Calculated properties

## B-Nb2O5 (C2/c), interstitial Cu
r²SCAN with HSE06 band edges results
remark: a lower state may be missing
minimum stable charge q_min: 0.00 e